We ran HSE06+D3(BJ) on CuSiS3 (Pmma) and found that its heat of formation is -0.48 eV/atom. When LaInO (P4/nmm) is calculated with DFT-r2SCAN, the volume per atom is 23.9 Å3/atom. When AgTlSSe (I212121) is calculated with WC (remark: doubtful: it includes the strain energy of another functional's geometry), the heat of formation is -0.15 eV/atom. We ran DFT-PBEsol on ScSnTe (P4/nmm) and found that its density of electronic states g(E) within roughly 0.2 eV on either side of the Fermi level is 0.501 states/eV per atom, its VRH shear modulus G is 39.48 GPa, its modulus of elasticity (Hill average) is 99.23 GPa, its elastic stiffness coefficient c11 is 126.6 GPa, its elastic stiffness coefficient c12 is 60.24 GPa and its elastic stiffness coefficient c13 is 31.11 GPa. When Pt2MgGa (P4/mmm) is calculated with TM, the volume per atom is 15.0 Å3/atom. When InGa3P4 (P3m1) is calculated with DFT-r2SCAN, the theoretical min. direct gap is 1.254 eV. We ran DFT (LDA) on Sr2ZrAlO6 (Fm-3m) and found that its volume per atom is 12.0 Å3/atom. We ran MACE-MPA-0+D3(BJ) (machine-learned potential) on SrCaNI (P-3m1) (under biaxial strain of -1% in the (0001) plane) and found that its energy relative to the unstrained structure is 1.942 meV/atom and its mean in-plane stress σ∥ (positive = tensile) is -1.310 GPa. When SrIn5 (P6/mmm) is calculated with SOGGA11, the volume per atom is 30.2 Å3/atom. When SrAg2S2 (P-3m1) is calculated with WC, the theoretical VBM–CBM gap is 0.66 eV. When Cu10InSn (C2/m) is calculated with vdW-DF3-opt2, the density of electronic states g(E) within roughly 0.4 eV on either side of the Fermi level is 0.286 states/eV per atom. When LiMgLaPd2 (I-4m2) is calculated with vdW-DF-cx, the heat of formation is -0.58 eV/atom. We ran M06-SX on cubic gallium antimonide and found that its volume per atom is 28.5 Å3/atom. We ran DFT-r2SCAN on Na2Ga2Se3Te (C2) and found that its volume per atom is 28.1 Å3/atom. We ran DFT-PBEsol on CsCaLaI6 (P312) (remark: doubtful: two programs disagree under PBEsol) and found that its directionally averaged hole effective mass (harmonic mean) is 1.367 m_e. We ran SevenNet-l3i5 (machine-learned potential) on Rb5KO2Te (P4/mmm) and found that its bulk modulus K is 14 GPa. We ran r²SCANh on half-Heusler HfIrBi (F-43m) and found that its theoretical VBM–CBM gap is 0.30 eV. We ran PET-OMAD-S (machine-learned potential) on Ga6N4PAs (P3m1) (remark: without LO-TO splitting) and found that its ω_max(Γ) is 652 cm⁻¹. When In2Al2AsP3 (P3m1) is calculated with PET-OMAD-S (machine-learned potential), the frequency of the lowest Γ-point optical mode (negative values denote imaginary frequencies) is 39.67 cm⁻¹. When Hf2CS (R-3m) is calculated with DFT-PBEsol (remark: doubtful), the intraband plasma energy for polarisation parallel to the c axis is 1.734 eV, the ρ0λ averaged over transport directions is 20.76 10⁻¹⁶ Ω m² and the ρλ along the c-axis is 60.66 10⁻¹⁶ Ω m². We ran MACE-MPA-0 (machine-learned potential) on InB3Sb2As2 (Amm2) and found that its frequency of the lowest Γ-point optical mode (negative values denote imaginary frequencies) is 46.43 cm⁻¹. We ran LDA (VWN) on YScGe2 (Pm) and found that its density of electronic states g(E) within roughly 0.4 eV on either side of the Fermi level is 0.552 states/eV per atom. We ran vdW-DF2 on CaGeBr4 (C2/m) and found that its volume per atom is 33.7 Å3/atom. We ran DFT-r2SCAN on RhCuTe4 (P2/m) (4 GPa) and found that its lattice constant a is 5.173 angstrom, its b is 3.936 angstrom, its unit cell dimension c is 6.915 angstrom, its crystallographic density Dx is 7.983 g/cm3, its ⟨dNN⟩ is 2.604 angstrom and its shortest Te nearest-neighbour distance is 2.572 angstrom. When CuBOSe (Cc) is calculated with DFT-PBEsol, the heat of formation is -0.81 eV/atom. When Cs2TeCl4Br2 (I4/mmm) is calculated with DFT-PBEsol, the conduction-band effective mass is 0.52 m_e. We ran G0W0+BSE on LiNaGa2S4 (I-4) and found that its refractive index at λ = 589 nm from the Bethe–Salpeter equation is 2.283. We ran DFT-r2SCAN on NdInOSe2 (P4/nmm) (1.5 GPa) and found that its density of electronic states g(E) within roughly 0.2 eV on either side of the Fermi level is 0.895 states/eV per atom, its degree of spin polarisation around EF is 97.03 % and its largest single-site spin moment (m_max) is 2.721 μB. When HfZr2Rh6Ga3 (Immm) (2.5 GPa) is calculated with DFT-r2SCAN, the distance from Ga to its farthest first-shell neighbor is 2.973 angstrom and the ΔV/V0 is -1.212 %. We ran HSE06+D3(BJ) on WNbS3Te (P3m1) and found that its bulk modulus K is 70 GPa. We ran DFT (LDA) on Mg4GeS5 (I4) and found that its volume per atom is 17.4 Å3/atom. We ran r²SCAN+D3(BJ)-ATM on LiCuSc2Se4 (I-42m) and found that its frequency of the lowest Γ-point optical mode (negative values denote imaginary frequencies) is 58.16 cm⁻¹, its ε∞ (isotropic average) is 6.280 and its directionally averaged long-wavelength refractive index is 2.506.